Simulation summary

Formula  Symmetry  System  Theory  Lattice thermal conductivity within one 100 nm grain (a) [W/(m K)]  Lattice thermal conductivity within one 100 nm grain (b) [W/(m K)]  Lattice thermal conductivity within one 100 nm grain (c) [W/(m K)]
NiGa$_{2}$Se$_{4}$  P-3m1, #164  at 300 K  r²SCAN+rVV10  8.6  8.6  0.61
K$_{2}$PdP$_{2}$  Cmcm, #63  at 300 K  r²SCAN+rVV10  0.89  0.68  1.4